Computed values

- rhombohedral La2FeCoO6 (space group R-3): DFT (PBEsol) formation energy per atom -2.42 eV per atom
- Zr3Ni4Ge2Si2 (space group Immm): hybrid DFT (HSE06) formation energy per atom -0.90 eV per atom
- SrZn3 (space group R-3m): DFT (r2SCAN) formation energy per atom -0.24 eV per atom
- orthorhombic RbAgZnS2 (space group Cmme): DFT (r2SCAN) formation energy per atom -0.90 eV per atom
- UPS (space group P4/nmm): DFT (LDA) (remark: doubtful: it includes the strain energy of another functional's geometry) formation energy per atom -1.20 eV per atom
- orthorhombic Ba3MgGe2 (space group Ibam): SevenNet-0+D3(BJ) (machine-learned potential) formation energy per atom -0.54 eV per atom
- Ba3As2O2Se6 (space group P-3m1): MS1 formation energy per atom -1.41 eV per atom
- triclinic RbCdGeAs2 (space group P-1): DFT (PBEsol) formation energy per atom -0.29 eV per atom
- TaMnNi3Rh3 (space group Amm2): BEEF-vdW formation energy per atom -0.30 eV per atom
- tetragonal TaNb4Mo5 (space group P4/mmm): SevenNet-l3i5 (machine-learned potential) formation energy per atom -0.16 eV per atom
- Sc2ZrPd (space group P4/mmm): r2SCAN+SOC formation energy per atom -0.45 eV per atom
- hexagonal IrZn2Ge (space group P63/mmc): DFT (r2SCAN) formation energy per atom -0.27 eV per atom
- TaNb7Ru (space group Imm2): DFT (PBEsol) formation energy per atom -0.11 eV per atom
- orthorhombic BaMgSi (space group Pnma): rSCAN formation energy per atom -0.41 eV per atom
- orthorhombic Sc2Mn2SiGe (space group Pmn21): DFT (r2SCAN) (remark: not the ground state) formation energy per atom -0.67 eV per atom
- cubic TiPdZn2 (space group F-43m): DFT (r2SCAN) formation energy per atom -0.42 eV per atom
- trigonal MnFe2Co4Pd2 (space group P3m1): DFT (PBEsol) formation energy per atom 0.12 eV per atom
- tetragonal VRh3Ga2 (space group P4/mmm): SevenNet-l3i5 (machine-learned potential) formation energy per atom -0.60 eV per atom
- trigonal bismuth fluoride: r2SCAN+SOC formation energy per atom -2.44 eV per atom [experiment: BiF3 (cubic, Fm-3m): formation enthalpy = -904 kJ/mol]
- rhombohedral Pb2HfZrO6 (space group R-3): DFT (PBEsol) formation energy per atom -2.55 eV per atom
- monoclinic FeCo6Pd2 (space group C2/m): DFT (r2SCAN) formation energy per atom 0.02 eV per atom
- orthorhombic Au2GaSn2 (space group Cmc21): DFT (LDA) (remark: doubtful: it includes the strain energy of another functional's geometry) formation energy per atom -0.05 eV per atom
- tetragonal Sc5In2Al (space group I4/mmm): DFT (r2SCAN) formation energy per atom -0.39 eV per atom
- tetragonal GeSc2Te4 (space group I-4m2): DFT (LDA) (remark: doubtful: it includes the strain energy of another functional's geometry) formation energy per atom -0.80 eV per atom